First-principles data

cubic lead telluride (100)/cubic indium antimonide (100) junction / r2SCAN+rVV10 with HSE06 band edges / valence band offset of PbTe with respect to InSb -0.478 eV
monoclinic bismuth vanadate (010) covered by cubic xenon(111) / r2SCAN+rVV10 / work of interfacial separation 0.202 J/m² / minimum distance across the interface d_min 3.48 Å / interfacial dipole -0.278 eV
monoclinic yttrium disilicate (110)/cubic indium arsenide (110) junction / r2SCAN+rVV10 with HSE06 band edges / valence band offset of Y₂Si₂O₇ with respect to InAs -3.04 eV / conduction band offset of Y₂Si₂O₇ with respect to InAs 3.29 eV
TiY in contact with alumina / r²SCAN (remark: a learned potential made the glass; this method failed a lab check: effective work function on HfO₂) / effective work function 3.43 eV
MgBe₂Te₃(1 0 0) surface (Cmc2₁, no. 36) / r²SCAN / surface energy 0.31 J/m²
Co3Ni on amorphous HfO2 / r²SCAN (remark: a learned potential made the glass; this method failed a lab check: effective work function on HfO₂) / effective work function 4.31 eV
tetragonal Ca₄Sb₂O(001) covered by orthorhombic chromium monoboride (010) / r2SCAN+rVV10 / minimum distance across the interface d_min 2.49 Å / interfacial dipole 1.13 eV
P-6m2 MoP(0001) on I-42d CuGaTe2(110) / r2SCAN+rVV10 (remark: this method failed a lab check: work of separation) / work of interfacial separation 2.79 J/m²
P63/mmc SrCuAs(10-12) on F-43m InP(110) / r2SCAN+rVV10 with HSE06 band edges / valence band offset of SrCuAs with respect to InP 1.15 eV / conduction band offset of SrCuAs with respect to InP 0.294 eV
cubic potassium zinc fluoride (100) covered by cubic aluminum(100) / r2SCAN+rVV10 (remark: this method failed a lab check: work of separation) / work of interfacial separation 0.646 J/m²
cubic tantalum(110) covered by tungsten(110) [Im-3m] / r2SCAN+rVV10 / work of interfacial separation 5.73 J/m² / minimum distance across the interface d_min 2.60 Å / work function difference (W minus Ta) 0.0749 eV
Au(111) on CaMoO4(001) (scheelite structure) / r2SCAN+rVV10 (remark: this method failed a lab check: a work of adhesion's change between two substrates) / work of separation (WoS) 0.480 J/m² / work of adhesion (capped at twice the metal surface energy) 0.476 J/m² / contact angle 128 °
Pbam PbZrO3(001) on Amm2 BaTiO3(010) / r2SCAN+rVV10 / work of interfacial separation 1.21 J/m² / minimum distance across the interface d_min 2.10 Å / interfacial dipole 0.837 eV
indium monoselenide (0001) [P6₃/mmc] covered by cubic aluminum(110) / r2SCAN+rVV10 (remark: this method failed a lab check: work of separation) / work of interfacial separation 0.326 J/m²
hexagonal InGaO₃ (P6₃/mmc, no. 194) / HSE06 with spin-orbit coupling where it matters, over all directions / m_e* 0.24 mₑ
Sr₄Bi₂O (I4mm, no. 107), start: r²SCAN / GW (G0W0@r2SCAN) / calculated energy band gap 1.92 eV